Simulation summary

compound, symmetry, system, theory, remark, result
Nb2Sn3S10, C2/m, "two-dimensional crystal, 1 layer", HISS, -, calculated minimum direct energy gap 0.695 eV
Mg2ScZn, P4mm, "point defect Mg_Zn^{0}, 32-atom cell, from the pure elements", SevenNet-0 (machine-learned potential), doubtful: it relaxed to a cell whose proportions differ from the given one's by over 8%, energy of formation 0.61 eV
MgFe4Sn6, I-42m, "(100)-oriented surface, 9.8 Å film", HISS, -, workfunction 4.24 eV
zinc-blende GaN, F-43m, "Zr substituting for Ga, 1 in 16", hybrid DFT (HSE06), doubtful: it includes the strain energy of another functional's geometry, substitution energy 0.36 eV
Ta3Nb4, I4/mmm, "(110)-oriented surface, 11.6 Å film", DFT (PBEsol), -, calculated band-gap energy 0.00 eV
hexagonal perovskite Ba5Ta4O15, -, -, DFT (PBEsol), -, enthalpy of formation -3.15 eV per atom
Pd6BiO8, Fm-3m, "point defect Bi_Pd^{0}, 30-atom cell", BLYP, -, N(E) within ~0.4 eV of EF 0.217 states/eV per atom
ScZrP2, R-3m, "Ta substituting for Zr, 1 in 7", PET-OMat-S (machine-learned potential), -, substitution energy 1.74 eV
InGaAl2P4, Amm2, "point defect Pb_In, 1 in 4", hybrid DFT (HSE06), -, calculated width of the largest electronic gap close to EF 1.212 eV; calculated occupied-unoccupied gap 0.000 eV
BaRh4Sn6, I-42m, "(001)-oriented surface, 4.8 Å film", r²SCAN+SOC, -, calculated band-gap energy 0.00 eV
Mn2Ag2AlS6, C2/m, -, DFT (PBEsol), -, bulk elastic modulus 62 GPa
Y8Zn2In, C2/m, "(110)-oriented surface, 9.6 Å film", hybrid DFT (HSE06), -, workfunction 2.86 eV